{"formula": "SrCu2(BO3)2", "sg": "I-42m", "case": "at 300 K", "xc": "r²SCAN", "percentage of the inverse lifetime of heat-carrying phonons due to four-phonon collisions": 28, "coherence contribution to lattice thermal conductivity in percent": 26}
{"formula": "MgCoP4O12", "sg": "C2/c, monoclinic", "case": "T/K = 300", "xc": "r2SCAN+U", "percentage of the inverse lifetime of heat-carrying phonons due to four-phonon collisions": 20, "coherence contribution to lattice thermal conductivity in percent": 16}
{"formula": "BaN", "sg": "C2/m", "case": "at 300 K", "xc": "r2SCAN+rVV10", "percentage of the inverse lifetime of heat-carrying phonons due to four-phonon collisions": 12}
{"formula": "In2(CN2)3", "sg": "R-3c", "case": "at 600 K", "xc": "r²SCAN", "percentage of the inverse lifetime of heat-carrying phonons due to four-phonon collisions": 12, "coherence contribution to lattice thermal conductivity in percent": 17}
{"formula": "MgFeP4O12", "sg": "C2/c", "case": "at 300 K", "xc": "r2SCAN+U", "percentage of the inverse lifetime of heat-carrying phonons due to four-phonon collisions": 19, "coherence contribution to lattice thermal conductivity in percent": 16}
{"formula": "Rb2MgFeH6 (rubidium magnesium iron hydride)", "sg": "P-3m1, trigonal", "case": "T/K = 300", "xc": "r²SCAN", "percentage of the inverse lifetime of heat-carrying phonons due to four-phonon collisions": 8, "coherence contribution to lattice thermal conductivity in percent": 1}
{"formula": "Tl3PO4 (thallous phosphate)", "sg": "P6_3, hexagonal", "case": "T/K = 300", "xc": "r²SCAN", "percentage of the inverse lifetime of heat-carrying phonons due to four-phonon collisions": 16, "coherence contribution to lattice thermal conductivity in percent": 22}
{"formula": "CsMnGa2(PO4)3·2H2O", "sg": "C2/c, monoclinic", "case": "T/K = 300", "xc": "r2SCAN+U", "percentage of the inverse lifetime of heat-carrying phonons due to four-phonon collisions": 10, "coherence contribution to lattice thermal conductivity in percent": 26}
{"formula": "GaAsO4", "sg": "C2221", "case": "at 300 K", "xc": "r²SCAN", "percentage of the inverse lifetime of heat-carrying phonons due to four-phonon collisions": 6, "coherence contribution to lattice thermal conductivity in percent": 4}
{"formula": "filled skutterudite ThOs4As12", "case": "T/K = 300", "xc": "r²SCAN", "percentage of the inverse lifetime of heat-carrying phonons due to four-phonon collisions": 9, "coherence contribution to lattice thermal conductivity in percent": 3}
{"formula": "Ba2CaWN4 (barium calcium tungsten nitride)", "sg": "Fddd, orthorhombic", "case": "T/K = 300", "xc": "r²SCAN", "percentage of the inverse lifetime of heat-carrying phonons due to four-phonon collisions": 23}
{"formula": "Sc2MoO6 (scandium molybdenum oxide)", "sg": "P4_2/mnm, tetragonal", "case": "T/K = 300", "xc": "r²SCAN", "percentage of the inverse lifetime of heat-carrying phonons due to four-phonon collisions": 14, "coherence contribution to lattice thermal conductivity in percent": 18}
{"formula": "Ba2(C3O3N3)(OCN)", "sg": "P-1", "case": "at 300 K", "xc": "r²SCAN", "percentage of the inverse lifetime of heat-carrying phonons due to four-phonon collisions": 9, "coherence contribution to lattice thermal conductivity in percent": 23}
{"formula": "filled skutterudite ThFe4P12", "case": "T/K = 600", "xc": "r²SCAN", "percentage of the inverse lifetime of heat-carrying phonons due to four-phonon collisions": 8, "coherence contribution to lattice thermal conductivity in percent": 4}
{"formula": "KZn2(BO3)Br2", "sg": "R32, rhombohedral", "case": "T/K = 300", "xc": "r²SCAN", "percentage of the inverse lifetime of heat-carrying phonons due to four-phonon collisions": 20, "coherence contribution to lattice thermal conductivity in percent": 11}
{"formula": "LiH2PO4 (lithium phosphate monobasic)", "sg": "Pna2_1, orthorhombic", "case": "T/K = 300", "xc": "r²SCAN", "percentage of the inverse lifetime of heat-carrying phonons due to four-phonon collisions": 9, "coherence contribution to lattice thermal conductivity in percent": 13}
{"formula": "RbCr(SO4)2", "sg": "P-3", "case": "at 300 K", "xc": "r2SCAN+U", "percentage of the inverse lifetime of heat-carrying phonons due to four-phonon collisions": 15, "coherence contribution to lattice thermal conductivity in percent": 9}
{"formula": "Nd2Cu(SO4)2(TeO3)2", "sg": "P-1, triclinic", "case": "T/K = 300", "xc": "r²SCAN", "percentage of the inverse lifetime of heat-carrying phonons due to four-phonon collisions": 7, "coherence contribution to lattice thermal conductivity in percent": 10}
{"formula": "Fe2GeO4 (iron orthogermanate)", "sg": "I4_1/a, tetragonal", "case": "T/K = 300", "xc": "r2SCAN+U", "percentage of the inverse lifetime of heat-carrying phonons due to four-phonon collisions": 4, "coherence contribution to lattice thermal conductivity in percent": 5}
{"formula": "SrN (strontium mononitride)", "sg": "C2/m, monoclinic", "case": "T/K = 300", "xc": "r²SCAN", "percentage of the inverse lifetime of heat-carrying phonons due to four-phonon collisions": 10}
{"formula": "Mn4P6N12S", "sg": "I-43m", "case": "at 300 K", "xc": "r²SCAN", "percentage of the inverse lifetime of heat-carrying phonons due to four-phonon collisions": 3, "coherence contribution to lattice thermal conductivity in percent": 1}
{"formula": "Rb2SrP2O6", "sg": "C2/m, monoclinic", "case": "T/K = 300", "xc": "r²SCAN", "percentage of the inverse lifetime of heat-carrying phonons due to four-phonon collisions": 14, "coherence contribution to lattice thermal conductivity in percent": 12}
{"formula": "SrSO4 (strontium sulfate)", "sg": "P2_1/c, monoclinic", "case": "T/K = 300", "xc": "r²SCAN", "percentage of the inverse lifetime of heat-carrying phonons due to four-phonon collisions": 10, "coherence contribution to lattice thermal conductivity in percent": 17}
{"formula": "Cs2KBP2", "sg": "C2/m, monoclinic", "case": "T/K = 300", "xc": "r2SCAN+rVV10", "percentage of the inverse lifetime of heat-carrying phonons due to four-phonon collisions": 13, "coherence contribution to lattice thermal conductivity in percent": 23}
{"formula": "SiO2 (silicon dioxide)", "sg": "I-42d, tetragonal", "case": "T/K = 600", "xc": "r²SCAN", "percentage of the inverse lifetime of heat-carrying phonons due to four-phonon collisions": 15, "coherence contribution to lattice thermal conductivity in percent": 9}
{"formula": "SrHf4(AsO4)6", "sg": "R-3, rhombohedral", "case": "T/K = 300", "xc": "r²SCAN", "percentage of the inverse lifetime of heat-carrying phonons due to four-phonon collisions": 15, "coherence contribution to lattice thermal conductivity in percent": 41}
{"formula": "Ba3P4O13 (barium tetraphosphate)", "sg": "P-1, triclinic", "case": "T/K = 300", "xc": "r²SCAN", "percentage of the inverse lifetime of heat-carrying phonons due to four-phonon collisions": 15, "coherence contribution to lattice thermal conductivity in percent": 38}
{"formula": "CuBSe2", "sg": "C2/m, monoclinic", "case": "T/K = 600", "xc": "r²SCAN", "percentage of the inverse lifetime of heat-carrying phonons due to four-phonon collisions": 39}
{"formula": "Mg4P6N12Te", "sg": "I-43m, cubic", "case": "T/K = 600", "xc": "r²SCAN", "percentage of the inverse lifetime of heat-carrying phonons due to four-phonon collisions": 8, "coherence contribution to lattice thermal conductivity in percent": 6}
{"formula": "Ca3Co(CN)3", "sg": "P6_3/m, hexagonal", "case": "T/K = 300", "xc": "r²SCAN", "percentage of the inverse lifetime of heat-carrying phonons due to four-phonon collisions": 8, "coherence contribution to lattice thermal conductivity in percent": 13}
{"formula": "KEr(SO4)2 (potassium erbium double sulfate)", "sg": "P2_1/c, monoclinic", "case": "T/K = 300", "xc": "r²SCAN", "percentage of the inverse lifetime of heat-carrying phonons due to four-phonon collisions": 11, "coherence contribution to lattice thermal conductivity in percent": 36}
{"formula": "K3Ho(PO4)2", "sg": "P2_1/m, monoclinic", "case": "T/K = 600", "xc": "r²SCAN", "percentage of the inverse lifetime of heat-carrying phonons due to four-phonon collisions": 17, "coherence contribution to lattice thermal conductivity in percent": 42}